Computed values

According to PBEsol ΔSCF on r²SCAN+rVV10 geometries, a surface Si atom (bonded to H and 2 O, and to O of the adsorbate; 0.4 Å above the adsorbate-free surface's top heavy atom) beside adsorbed atomic O on α-cristobalite SiO2(101), 4.9 Si-H nm⁻² (coverage = 0.61/nm2) (remark: its lab check passed, but had no case like this; at best metastable, as a reacted form is lower; a bond of the surface opens) has a binding energy E_b of the silicon 2p3/2 level with respect to the vacuum level of the surface without adsorbates (calibrated to one measured line) of 107.86 eV and a XPS chemical shift of Si 2p3/2 from the substrate component of -0.28 eV.
According to r²SCAN-D4/SMD//B3LYP-D4, Si(OSiH3)2Cl–OSiH3 + H2O (aqueous Si–O cleavage assisted by H3PO4, SiO2 cluster model) (plus 3 explicit H2O, etchant conc. 1 M, proceeding associatively) (remark: this method missed its lab check; a structure keeps a stray imaginary mode) has a largest free energy barrier at 25 °C measured from the reactants or any preceding minimum of 58.1 kJ/mol and a lg(k/s⁻¹) per bond from Eyring theory at 25 °C and c(etchant) = 1 mol/L of 2.6.
At the r²SCAN+rVV10 level, Li-substituted polar orthorhombic HfO2 with Li on 6.25% of cation sites and 4.69% of the O sites vacant to compensate it (fully relaxed, single Hf30Li2O61 SQS) (remark: not checked against measurements) shows a tr(ε_∞)/3 of 4.55.
At the harmonic transition-state theory on optB88-vdW//rev-vdW-DF2 level, the reaction Mo(N(CH3)2)4* → Mo(CH3NCH2)(N(CH3)2)3* + H* on Mo(321) precovered with 10.8 NH per nm² (1.67 nm² cell) (remark: the same calculation in rev-vdW-DF2 missed its lab check on clean surfaces' barriers; may be too fast, as any rise to the separated fragments isn't counted) shows a log10 of the forward rate constant in s⁻¹ at 200 °C of 3.7, a log10 of the forward rate constant in s⁻¹ at 300 °C of 5.1, a log10 of the forward rate constant in s⁻¹ at 400 °C of 6.1 and a decadic logarithm of the reactive sticking coefficient at 300 °C in the absence of blocking by the layer of -5.0.
According to BEEF-vdW on rev-vdW-DF2 geometries, an ordered monolayer of the aminosilane C15H36N2Si (O-H* + R-SiMe2(NMe2) → O-SiMe2R* + HNMe2, R = 11-aminoundecyl) on hydroxylated α-Al2O3(0001), with 15.3 bridging OH per nm² (2.56 molecules per nm², 2 per cell) (remark: this kind of calculation missed its lab check; such changes were mostly too negative) has a surface-dipole contribution to the work function change on coating (vacuum-level step, no band bending) of 0.52 eV.
According to CCSD(T)//ωB97X-D3(BJ), the reaction of SnClF with HF to form SnF2 and HCl in the gas phase has a ΔH_rxn at 298 K of 19.1 kJ/mol.
According to r²SCAN+rVV10//rev-vdW-DF2, CH3C(O)2CHCO(a) → CH3C(CH)(O)O(a) + CO(a) on the iridium (100) surface (remark: the same calculation in rev-vdW-DF2 missed its lab check) has an activation barrier relative to the adsorbed reactant of 0.95 eV.
At the rev-vdW-DF2 level, the surface reaction Rh(CH3)(CO)2(ads) + H(ads) → Rh(CO)2(ads) + CH4(ads) on Rh(100) (remark: this method puts whole depositions too far uphill) shows an energy change of the surface reaction, each species adsorbed on its own of -0.07 eV.
According to HSE06 ΔSCF on r²SCAN geometries, Al on Si's site next to B on Si's site in 4H-SiC (P63mc) (4H polytype, charge 0, on the Si site with 4 C at 1.88 to 1.89 Å and the Si site with 4 C at 1.89 to 1.90 Å, atom: Al with 4 C at 1.97 to 2.05 Å, part of the defect) (remark: such values missed their lab check, which had only other elements) has an Al 2p XPS chemical shift vs. Al on the Si site (q = -1) of 0.68 eV.
At the r²SCAN on r²SCAN+rVV10 geometries level, an I atom (bonded to Hf, and to Ge of the surface; I-Hf 2.75 Å, I-surface Ge 2.90 Å) of intact adsorbed HfI4 on bare Ge(100) p(2×2) surface with tilted dimers (coverage = 0.78/nm2) shows an atoms-in-molecules (AIM) charge on I in the ground state of -0.41 e, a Bader charge on I in the core-hole state, including the charge of the hole of 0.09 e and an adsorbate's uptake of Bader electrons in response to core ionisation (overstates the charge transfer) of 0.35.
At the DFT (PBEsol) level, substitutional nickel on the indium site (NiIn) in ZB indium(III) arsenide (charge state 0, 3 unpaired spins) (remark: from a small supercell, whose images affect the defect strongly) shows a d(Ni–As) to the closest As atom of 2.34 Å and a d(Ni–As) for the 2nd–4th nearest As atoms of 2.34 Å.
According to HSE06 hybrid DFT, the O-decorated V_N near the interface between Si3N4 and the polar Al0.25Ga0.75N surfaces (in Al0.25Ga0.75N, 3.9 Å from the metal-polar Al0.25Ga0.75N(0001)/Si3N4 interface (no. 1)) (remark: one site in one model) has a total spin moment in charge state -1 of 0.00 Bohr magnetons, a nearest-neighbor distance of the O atom, to Ga, charge state -1 of 1.840 Å and an intrinsic atomic orbital charge, O atom, q = -1 of -0.75 e.
At the r²SCAN-D4//ωB97X-D3(BJ) level, the gas-phase dissociative electron attachment e⁻ + NbF5(NCMe) → NbF4(NCMe)⁻ (rearranged) + F (NCMe: acetonitrile) (remark: not checked against measurements) shows a thermochemical onset at 0 K of 3.16 eV.
According to rev-vdW-DF2, an ordered monolayer of the thiol C18H38S (R-SH → RS* + H*, R = octadecyl, H* on a surface anion) on unpassivated (110) face of rutile-structured GeO2 (4.2 × 10¹⁴ molecules/cm², 3 per cell) (remark: not checked against measurements; sensitive to the slab's thickness; not every molecule is bonded to the surface; protons moved, so the layer isn't quite the equation's product) has an average reaction energy per adsorbate (uncoated surface and gas as reference, negative = favourable) of -2.52 eV and a reaction energy per unit area relative to the uncoated surface and gas-phase molecules (negative = favorable) of -10.6 eV/nm².
According to PBE0-D3(BJ)//ωB97X-D3(BJ), the gas-phase protolysis TaBr4Cl + HCl → TaBr3Cl2 + HBr (remark: the same calculation in ωB97M-V missed its lab check on transition metals' reaction enthalpies) has a ΔH_rxn at 298 K of -1.8 kJ/mol.
According to PBEsol on HSE06 geometries, the oxygen–scandium complex (ON–ScAl) in wurtzite aluminum nitride (charge 0, spin 1/2, about C1 symmetry, nucleus: Sc with 3 N at 2.02 to 2.13 Å and 1 O at 2.14 Å, part of the defect and with the most spin) (remark: not checked against measurements) has a ⁴⁵Sc quadrupolar coupling constant C_Q of 18.2 MHz.
According to DFT-LDA, Eu-substituted polar orthorhombic ZrO2 with Eu on 12.5% of cation sites and 3.12% of the O sites vacant to compensate it (σ = 0, Zr28Eu4O62 SQS (one configuration), monodomain, direction 1 = longest axis, direction 3 = +P defined from the fluorite structure) (remark: not checked against measurements; a more distorted form of the stress-free polar phase is lower) has a stress-form piezoelectric constant (e31) of 4.28 C/m², a stress-form piezoelectric constant (e32) of -0.65 C/m², a stress-form piezoelectric constant (e15) of 0.22 C/m² and a stress-form piezoelectric constant (e24) of 1.05 C/m².
According to LAK ΔSCF on r²SCAN geometries, an O atom (neighbours Ga at 1.91 Å (which has 5 O), Zn at 1.97 Å (4 O), Ga at 1.98 Å (4 O), In at 2.23 Å (6 O); 2.34 Å from the defect) at an O vacancy (charge 0; the missing O was bonded to 1 In, 2 Ga and 1 Zn; nearest metals In at 1.6 Å, Ga at 1.6 Å, Ga at 2.7 Å, Zn at 3.1 Å and Ga at 3.2 Å) in amorphous In-Ga-Zn-O (In:Ga:Zn = 3:2:1) (remark: not checked against measurements; a learned potential made the glass; the structure isn't a minimum in HSE06) has a core-electron binding energy shift ΔCEBE of O 1s from the O mean in the defect-free film of 0.27 eV.
According to one-shot HSE06 on r²SCAN+rVV10 orbitals and geometries, a free-standing HfO2 slab (parent phase: polar orthorhombic Pca21, orientation: (101), cation layers: 8) (c-axis polarization, NH-for-O substitution on both sides of the slab (1 per side, cell area 36 Å²)) (remark: not checked against measurements; includes the effect of the field from its faces' net charge; the bare film is only metastable; it may have no barrier to the lower form; only metastable) has a ΔE per O → NH substitution vs. the bare slab (NH3 in, H2O out, negative if favorable) of 0.878 eV.
At the r2SCAN meta-GGA level, interstitial O near the interface of Al2O3 on cation-terminated In0.5Ga0.5As(001) (5.8 Å into the amorphous Al2O3 from interface 1, the upper cation-terminated (001) face of In0.5Ga0.5As against Al2O3, bonded to 2 Al + 1 O at charge 0, bonded to 3 Al at charge -2, Fermi level at the VBM of In0.5Ga0.5As, against O2 molecules) (remark: one site in one model; includes a wider rearrangement of the stack; not converged with the cell's size; not checked against measurements) shows a formation energy of the -2 charge state of -1.24 eV.
At the r²SCAN ΔSCF level, Y on Sn's site next to a vacancy of Sn in α-SnO (P4/nmm) (charge -1, atom: O with 2 Sn at 2.12 to 2.25 Å, 1 Y at 2.18 Å and 1 O at 2.62 Å, part of the defect) (remark: such values missed their lab check) shows an E_B(O 1s) − E_B(O 1s, perfect crystal) of -0.81 eV, an initial-state O 1s binding-energy shift with respect to the pristine crystal of -0.90 eV and a screening contribution to the O 1s binding-energy shift with respect to the pristine crystal of 0.09 eV.
According to HSE06 hybrid DFT, B on Si's site next to Mg on Si's site in β-Si3N4 (P63/m) (in its lowest form at each charge) (remark: the pair may not be bound; not checked against measurements) has a V_rel (q = -3, E_F = VBM) of 3.9 Å³, a trace of the relaxation volume tensor for q = -3, E_F at the CBM of -2.7 Å³, a sensitivity of the defect formation energy to biaxial tensile strain in the (001) plane, charge state -3, electron chemical potential at the VBM of -59 meV/%, a dE_f/dε for uniaxial stress ∥ [100] (ε > 0 in tension, q = -3, E_F = E_VBM, min. over orientations) of -67 meV/% and an upper limit over orientations of the formation energy vs. tensile strain slope, uniaxial stress along [100], charge -3, Fermi energy at the valence band edge of 20 meV/%.
According to DFT-LDA, a (001) superlattice of rock-salt MgO and ZnO (1 and 1 cation planes in turn, stress-free, space group P4/mmm, pseudocubic axes a ≤ b) (remark: not checked against measurements) has a cell length a of 4.194 Å, a unit cell parameter b of 4.194 Å, a c of 4.186 Å and a V_f.u. of 18.41 Å³.
According to harmonic transition-state theory on optB88-vdW//rev-vdW-DF2, the reaction Zr(N(CH3)2)3(Cp)* → Zr(N(CH3)2)3* + (Cp)* on Al-terminated D023-ZrAl3(110) (remark: the same calculation in rev-vdW-DF2 missed its lab check on barriers; only an estimate, as no saddle converged) has a log10 of the forward rate constant in s⁻¹ at 200 °C of 1.6, a log10 of the forward rate constant in s⁻¹ at 300 °C of 3.8, a log10 of the forward rate constant in s⁻¹ at 400 °C of 5.4, a 300 °C reverse rate constant per site at unit coverages, log10(k/s⁻¹) of -3.4 and a common logarithm of the reaction probability per molecule striking the surface from the gas at 300 °C of -3.1.
At the r²SCAN+rVV10//rev-vdW-DF2 level, the reaction Si2Cl6* → 2 SiCl3* on Ni/Si-terminated NiSi(111) precovered with 0.6 iPr-dad per nm² (1.54 nm² cell, iPr-dad: 1,4-diisopropyl-1,4-diazabutadiene) (remark: the same calculation in rev-vdW-DF2 missed its lab check on clean surfaces' barriers; only an estimate, as no saddle converged; the clean surface's cell may differ in width; the clean surface's value is doubtful) shows a change in apparent activation energy relative to the clean surface, both measured from the gas phase of -0.39 eV.
According to LAK on r²SCAN geometries, an O atom (neighbours Zn at 1.95 Å (which has 4 O), In at 2.09 Å (5 O), In at 2.16 Å (6 O), In at 2.23 Å (5 O); 2.56 Å from the defect) at an O vacancy holding one H (charge +1; as H on metal; the missing O was bonded to 3 In and 1 Zn; nearest metals Zn at 1.8 Å, In at 2.2 Å, In at 2.3 Å, In at 2.8 Å and In at 2.9 Å) in amorphous oxide of In and Zn in the atomic ratio 1:1 (remark: such values missed their lab check; a learned potential made the glass) has a ¹⁷O QCC (C_Q) of -1.62 MHz and an electric field gradient asymmetry parameter of 0.86.
At the LAK on r²SCAN geometries level, an O atom (bonded to 2 In and 2 Ga; to 1 In and 2 Ga without the defect; 2.46 Å from the defect) at interstitial H (charge -1; as a hydroxyl; nearest metals Ga at 2.3 Å, Ga at 2.4 Å, In at 2.6 Å, In at 2.8 Å and Ga at 3.0 Å) in amorphous oxide of In and Ga in the atomic ratio 2:1 (remark: such values missed their lab check; a learned potential made the glass; it may ionize in a larger cell; metals trap two of the electrons, and in HSE06 such forms are almost never as stable as charge +1; includes a lasting rearrangement of the glass) shows a ¹⁷O QCC (C_Q) of 3.91 MHz.
According to r2SCAN meta-GGA, an O vacancy near the SiO2/polar-Al0.25Ga0.75N interfaces (3.0 Å into the amorphous SiO2 from interface 1, the metal face, (0001), of Al0.25Ga0.75N against SiO2, total charge +1, reaction: Si-H-Si → Si-Si + H on a nearby anion) (remark: one path at one site in one model; not checked against measurements) has an E_a,fwd of 1.90 eV, an E_TS − E_FS of 1.46 eV and an energy difference between final and initial states, E_f − E_i of 0.44 eV.
According to rev-vdW-DF2, an ordered monolayer of the carboxylic acid C11H5F17O2 (R-COOH → RCOO* + ½ H2, R = 1H,1H,2H,2H-perfluorodecyl) on Re(0001) (clean surface) (3.81 × 10¹⁴ molecules/cm², 1 per cell) (remark: not checked against measurements) has an average reaction energy per adsorbate (uncoated surface and gas as reference, negative = favourable) of -1.99 eV, a reaction energy per unit area relative to the uncoated surface and gas-phase molecules (negative = favorable) of -7.6 eV/nm² and a work function of the unfunctionalized surface of 5.28 eV.
According to harmonic transition-state theory on r²SCAN+rVV10//rev-vdW-DF2, the surface reaction C2(ad) → 2 C(ad) on the (Al,Ru)-terminated RuAl(110) slab (remark: the same calculation in rev-vdW-DF2 missed its lab check on barriers; the slab's lower magnetic state isn't used) has a log10 of the forward rate constant in s⁻¹ at 200 °C of 1.3, a log10 of the forward rate constant in s⁻¹ at 300 °C of 3.4, a log10 of the forward rate constant in s⁻¹ at 400 °C of 4.8 and a 300 °C reverse rate constant per site at unit coverages, log10(k/s⁻¹) of -5.6.
At the ωB97M-V//ωB97X-D3(BJ) level, the gas-phase oxidative addition CuCp + CH3OH → CuH(CH3O)Cp shows a quantum tunnelling correction factor at 100 °C from the Eckart model for the highest transition state of 1.4, a quantum tunnelling correction factor at 200 °C from the Eckart model for the highest transition state of 1.2, a quantum tunnelling correction factor at 300 °C from the Eckart model for the highest transition state of 1.1 and a quantum tunnelling correction factor at 400 °C from the Eckart model for the highest transition state of 1.1.
At the r2SCAN meta-GGA level, GB diffusion of C in fcc Cu, Σ9 (221)[1-10] symmetric tilt boundary (remark: this method missed its lab check) shows an activation energy for diffusion along [1-10] (including any defect formation energy) of 0.37 eV, an activation energy for diffusion along [11-4] (including any defect formation energy) of 1.19 eV, a minimum activation energy over directions, referenced to bulk diffusion of -0.79 eV and a minimum Q_gb plus segregation energy, relative to lattice diffusion of -1.50 eV.